## tetragonal Mg-Cr-Pd compound MgCr$_{2}$Pd$_{9}$ (space group P4/mmm, No. 123)
DFT (r2SCAN) results
per-atom electron population of the occupied Cr(3d) states: 4.8
band center ε_3d − E$_{F}$ of occupied Cr states: -1.81 eV
per-atom electron population of the occupied Pd(4d) states: 9.4
band center ε_4d − E$_{F}$ of occupied Pd states: -2.72 eV

## tetragonal SrCaIr$_{2}$N$_{2}$ (strontium calcium iridium nitride) (space group P-4m2, No. 115)
DFT (r2SCAN) results
width of the hyperbolic region: 0.57 eV
mean imaginary dielectric constant ε₂ due to interband transitions at wavelengths of 800 to 2500 nm: 17